Q: What does rev-vdW-DF2//r2SCAN+rVV10 give for the reaction [C5H7O2]* + Ru(PhEt)(Et-chd) → [C5H7O2]Ru(PhEt)* + Et-chd (Ru(PhEt)(Et-chd) = (1-ethyl-1,4-cyclohexadiene)(ethylbenzene)ruthenium) at a full inhibitor layer of acetylacetone (enol) (bound by Hacac → C5H7O2* + ½ H2; 3.4 per nm²) on bare TiN(100) surface (in-plane cell area 1.78 nm²) (remark: not checked against measurements; from a constrained structure, not a true saddle)?
A: The E_TS relative to the separated reactants is 4.80 eV and the energy barrier with respect to the adsorbed state is 5.40 eV.

Q: What does HSE06 on r2SCAN geometries give for an O atom (bonded to 2 In and 1 Ga at 1.85 to 2.23 Å) in amorphous In-Ga-Zn oxide (In:Ga:Zn = 10:1:1) (defect-free, quenched sample 3) (remark: such values missed their lab check; a learned potential made the glass)?
A: The C_Q(¹⁷O) is 3.87 MHz.

Q: What does HSE06-D3(BJ)//r2SCAN+rVV10 give for the reaction O-H* + MoO2Cl2 → O-MoO2Cl* + HCl at a full inhibitor layer of CF3C2H4SH (bound by CF3C2H4SH + OH* → C3H4SF3* + H2O; 2.7 per nm²) on amorphous Al2O3 with 7.2 OH per nm² (1.11 nm² cell) (remark: not checked against measurements; an unconfirmed saddle; one patch of a glass that a learned potential made; the slab has a lower form)?
A: The E_TS relative to the separated reactants is -0.02 eV and the energy barrier with respect to the adsorbed state is 1.47 eV.

Q: What does r2SCAN+rVV10//rev-vdW-DF2 give for the reaction ZnCl* + H* → Zn* + HCl* on Co(0001) (remark: the same calculation in rev-vdW-DF2 missed its lab check; probably too high; only an estimate, as no saddle converged)?
A: The reaction barrier referenced to the separately adsorbed reactants is 2.05 eV.

Task: estimate the r2SCAN-D4//ωB97X-D3(BJ) result for the gas-phase ion-pair formation e⁻ + Cu(dmap)2 → Cu(dmap)⁻ + dmap⁺ (rearranged) + e⁻ (dmap: 1-dimethylamino-2-propoxo) (remark: not checked against measurements).
Answer: thermochemical reaction threshold ΔE(0 K) 8.30 eV

Task: estimate the LAK on r2SCAN geometries result for an O atom (bonded to 3 Ga and 1 Zn; 2.89 Å from the defect) at an O vacancy holding two H (charge +2; as one H on metal and a hydroxyl; the missing O was bonded to 1 Ga and 3 Zn; nearest metals Ga at 1.7 Å, Zn at 2.1 Å, Zn at 2.2 Å, Zn at 2.7 Å and Ga at 3.0 Å) in amorphous In-Ga-Zn oxide (In:Ga:Zn = 1:3:2) (remark: such values missed their lab check; a learned potential made the glass; includes a lasting rearrangement of the glass; the sign means little, as η is near 1).
Answer: C_Q(¹⁷O) -2.74 MHz

Task: estimate the ωB97M-V/SMD//B3LYP-D4 with 12 explicit outer waters result for aqueous [Zn(H2P2O7)(H2O)4] (octahedral, singlet, ligand bound by 2 phosphoryl O, protonated at phosphoryl O ×2; ligand, in any protonation state: pyrophosphate).
Answer: total intrinsic atomic orbital (IAO) charge on the outer waters 0.18 e

Task: estimate the B2GP-PLYP-D3(BJ)//ωB97X-D3(BJ) result for the gas-phase dissociative electron attachment e⁻ + MeCN → CMe⁻ + N (parent molecule: acetonitrile) (remark: not checked against measurements).
Answer: thermochemical reaction threshold ΔE(0 K) 8.76 eV

Q: What does r2SCAN+rVV10 give for a single Pd adatom on free-standing pristine monolayer 1H-WSe2 under 6% biaxial tensile strain (activated state for permeation through the membrane)?
A: The distance from the sheet's mid-plane is 0.87 angstrom, the net Bader charge of Pd is -0.17 e, the Hirshfeld moment on Pd is 0.04 Bohr magnetons, the total magnetic moment is 2 Bohr magnetons, the nearest-neighbor Pd–Se distance is 2.42 angstrom and the nearest-neighbor Pd–W distance is 2.51 angstrom.

Q: What does r2SCAN+rVV10//rev-vdW-DF2 give for the CH2C(C)CH2* + O* → CH2C(C)CH* + OH* step on the (111) surface of Mo (remark: not checked against measurements)?
A: The reaction energy with each species adsorbed separately is 0.12 eV.

Task: estimate the transition-state theory on r2SCAN+rVV10 result for the reaction BCl3 → BCl2* + Cl* (with further changes of bonds, opening one of the surface's Si-Ge bonds) on Si0.5Ge0.5(100)-(2×1), with one Cl on each dimer atom (1.22 nm² cell, gas at 10 Pa) (remark: this method missed its lab check on sticking probabilities; one random arrangement of the alloy).
Answer: Arrhenius activation energy at 250 °C, relative to the adsorbed state 1.92 eV, log₁₀ of the Arrhenius prefactor for the surface reaction starting from the adsorbed state, in s⁻¹, at 250 °C 11.5, log k (base 10, k in s⁻¹) for the surface reaction from the adsorbed state at 250 °C -7.0 and log10 of forward reaction events per site per second at 250 °C, disregarding the reverse reaction -16.5

Task: estimate the HSE06 on r2SCAN geometries result for an In atom (neighbours O at 2.05, 2.14, 2.20, 2.21 and 2.32 Å; nearest metal Zn at 3.02 Å; 2.32 Å from the defect) at an O vacancy (charge +1; the missing O was bonded to 1 In, 1 Ga and 1 Zn; nearest metals Ga at 2.0 Å, Zn at 2.2 Å, In at 2.3 Å, In at 2.9 Å and Zn at 3.2 Å) in a-In–Ga–Zn–O with cation ratio In:Ga:Zn = 2:1:3 (remark: not checked against measurements; a learned potential made the glass; this method's Ga and In couplings were 30 to 70% too small in two measured radicals; the isotropic part lacks core polarization; this form is never the stable one in HSE06).
Answer: isotropic hyperfine parameter a for In-115 205 MHz, weakest principal hyperfine coupling to the indium-115 nucleus 196 MHz, ¹¹⁵In A-tensor principal value (middle by absolute value) 196 MHz and ¹¹⁵In hyperfine interaction along the principal axis of strongest coupling 222 MHz

Q: What does scalar-relativistic r2SCAN give for a two-atom system of uncharged Sr and Tl in free space (lowest state found, E_int/V_nn, with V_nn the nuclear repulsion energy) (remark: not checked against measurements)?
A: The screening function Φ(R = 0.35 Å) is 0.0824, the screening function Φ(R = 0.4 Å) is 0.0650, the screening function Φ(R = 0.45 Å) is 0.0514, the screening function Φ(R = 0.5 Å) is 0.0407, the screening function Φ(R = 0.6 Å) is 0.0267 and the screening function Φ(R = 0.7 Å) is 0.0183.

Task: estimate the HSE06 result for the N_O-Cu_i complex in α-quartz silicon(IV) oxide in #154 (charge +1, spin 1/2, about C1 symmetry, nucleus: Cu with 1 N at 1.82 Å and 3 O at 1.93 to 2.31 Å, part of the defect and with the most spin) (remark: transition-metal guests' couplings missed their lab check; the orbital term is left out, and may be large).
Answer: axial hyperfine parameter b of copper-63 (A∥ = a_iso + 2b) 256 MHz

Task: estimate the r2SCAN-D4//ωB97X-D3(BJ) result for the gas-phase dissociative electron attachment e⁻ + BH2(SMe) → BH2 + SMe⁻ (remark: not checked against measurements).
Answer: thermochemical reaction threshold ΔE(0 K) 2.93 eV

Q: What does rev-vdW-DF2 give for the reaction HfI* → Hf* + I* on Si-terminated HfSi(210) (axes b < c < a) (remark: this method puts whole depositions too far uphill)?
A: The reaction energy with each species adsorbed separately is 0.97 eV.

Q: What does r2SCAN give for Sn_Ge in diamond-cubic germanium in #227?
A: The Bader charge of the Sn atom in charge state 0 is 0.34 e.

Task: estimate the r2SCAN result for a Ga atom (with a share of the trapped electrons; neighbours O at 1.88, 2.01 and 2.04 Å; nearest metal Ga at 2.52 Å; 1.55 Å from the defect) at an O vacancy (charge 0; the missing O was bonded to 3 Ga; nearest metals Ga at 1.5 Å, Ga at 1.7 Å, Ga at 2.6 Å, Ga at 3.4 Å and Zn at 3.4 Å) in a-In–Ga–Zn–O with cation ratio In:Ga:Zn = 1:2:1 (remark: such values missed their lab check; a learned potential made the glass).
Answer: C_Q(⁷¹Ga) 24.4 MHz and η (EFG) 0.73

Q: What does transition-state theory on r2SCAN+rVV10 give for the reaction Hf(NEtMe)4 → Hf(NEtMe)3* + NEtMe* (Hf(NEtMe)4 = tetrakis(ethylmethylamido)hafnium) at a full inhibitor layer of pyridine (bound by pyridine → C5H4N* + ½ H2; 4.7 per nm²), less one molecule per cell, on bare tungsten(110) (10 Pa gas pressure, 1.48 nm² cell) (remark: not checked against measurements; from a constrained structure, not a true saddle; with estimated vibrations)?
A: The log₁₀ of the Arrhenius prefactor for the surface reaction starting from the adsorbed state, in s⁻¹, at 250 °C is 9.6 and the log k (base 10, k in s⁻¹) for the surface reaction from the adsorbed state at 250 °C is -23.1.

Task: estimate the HSE06 on r2SCAN+rVV10 geometries result for antipolar orthorhombic (Pbca) Hf0.5Zr0.5O2 with Y on 6.25% of the cation sites and Ta on 6.25% of the cation sites (stress-free, one quasi-random Hf14Zr14Y2Ta2O64 cell) (remark: not checked against measurements).
Answer: computed bandgap energy (counting any defect levels) 5.33 eV

Q: What does r2SCAN with semicore states give for an O atom (bonded to 2 In and 1 Ga at 1.88 to 2.10 Å) in amorphous In-Ga oxide (In:Ga = 3:1) (defect-free, quenched sample 4) (remark: such values missed their lab check; a learned potential made the glass)?
A: The C_Q(¹⁷O) is 6.21 MHz.

Task: estimate the r2SCAN result for an O atom (bonded to 1 In and 3 Zn; 2.70 Å from the defect) at interstitial H (charge -1; as H on metal; nearest metals Zn at 1.7 Å, Zn at 1.8 Å, Zn at 2.4 Å, Zn at 2.6 Å and Zn at 2.6 Å) in a-In–Ga–Zn–O with cation ratio In:Ga:Zn = 1:1:4 (remark: such values missed their lab check; a learned potential made the glass; usually not the lowest form at this charge).
Answer: C_Q(¹⁷O) 3.32 MHz and η (EFG) 0.56

Q: What does LDA give for CaTiO3 perovskite (film orientation (110), biaxial strain -2%, space group Pnma (No. 62), pseudocubic frame with a ≤ b, single domain, temperature 0 K, constant strain) (remark: the same calculation in r2SCAN+rVV10 missed its lab check; functionals disagree over twofold along one direction; r2SCAN+rVV10 overestimates undoped CaTiO3's permittivity)?
A: The orientationally averaged static dielectric constant is 172, the total (electronic + ionic) out-of-plane dielectric constant is 231, the static ε_r (E ∥ a) is 225, the static κ along the b axis is 225 and the static permittivity ε_c is 65.5.

Q: What does ωB97M-V/SMD//B3LYP-D4 give for the aqueous cleavage of the Si-O bond of Si(OSi(OH)3)F2-OSi(OH)3 (a cluster model of SiO2) by HF with H3O⁺ (3 further explicit waters, etchant at 1 mol/L, its parts already together, an alternative to the lowest path found, associative path) (remark: this method missed its lab check)?
A: The effective activation Gibbs energy at 25 °C (maximum rise above the lowest preceding minimum, reactants included) is 46.8 kJ mol⁻¹.